Computed values

Q: What does r²SCAN+rVV10 give for a free-standing (111) film of 5 cation layers cut from polar orthorhombic (Pca21) Hf0.5Zr0.5O2 (polar axis c, Hf and Zr in alternate planes, with 2 × (F⁻ added on the positive face and O replaced by F on the negative face) per 45 Å² cell) (remark: not checked against measurements)?
A: The change from the bulk in the spacing between cation layers 3 and 4 (counted from the polarization's positive face) is -2.4 % and the change from the bulk in the spacing between cation layers 4 and 5 (counted from the polarization's positive face) is -0.6 %.